With DFT (PBEsol), we obtain for Hf2N2S [P63/mmc] a Debye temperature derived from elastic moduli of 393.2 K.

Calculations on Mg<sub>2</sub>CdHg<sub>3</sub>O<sub>6</sub> [R3] (+1% biaxial strain in the (0001) plane) with DFT (PBEsol) yield an energy difference ΔE with respect to the unstrained lattice of 0.884 meV/atom and a mean in-plane stress (negative in compression) of 0.940 GPa.

With PBE+D3(BJ), we obtain for NbWS<sub>4</sub> [P-6m2] (+3% biaxial strain in the (0001) plane) a strain perpendicular to the (0001) plane of -0.656 %.

With vdW-DF-cx, we obtain for Pt<sub>2</sub>PdNiGe<sub>4</sub> [Pm] a DOS near E<sub>F</sub> (about ±0.2 eV) of 0.311 states/eV per atom.

With DFT (PBEsol), we obtain for a free-standing 2D crystal of SnO (tin(II) oxide) (+2% biaxial strain in its plane) a lowest zone-center optical phonon frequency (negative if imaginary) of 106.6 cm^-1.

Calculations on Sc3AlIn2N6 [C2/m] with PET-OMAD-S (machine-learned potential) yield an E<sub>f</sub> of -1.11 eV/atom.

Calculations on ordered KTa<sub>0.5</sub>Nb<sub>0.5</sub>S<sub>3</sub> [P4/mmm] with SevenNet-0 (machine-learned potential) yield a lowest zone-center optical phonon frequency (negative if imaginary) of -176.8 cm^-1.

Calculations on fluorite-type mercury difluoride (at 5 GPa) with DFT (PBEsol) yield a lowest zone-center optical phonon frequency (negative if imaginary) of 221.3 cm^-1.

With DFT (PBE), we obtain for MgCd<sub>2</sub>S<sub>3</sub> [Pmn2<sub>1</sub>] a calculated smallest direct gap of 1.605 eV.

With MS2, we obtain for Ni<sub>3</sub>AgCu<sub>2</sub>Bi<sub>2</sub> [Pmm2] a DOS near E<sub>F</sub> (about ±0.2 eV) of 0.608 states/eV per atom.

Experimentally, MgO (rock-salt, Fm-3m) has a band gap of 8.0 eV (approximate value). Calculations on wurtzite magnesium monoxide [P6<sub>3</sub>mc] with PBE+D3 yield a calculated band gap E<sub>g</sub> of 3.12 eV.

With HSE06@PBE, we obtain for Cd<sub>3</sub>HgZn<sub>2</sub>Te<sub>6</sub> [P3m1] (at 1.5 GPa) a calculated smallest direct gap of 1.079 eV.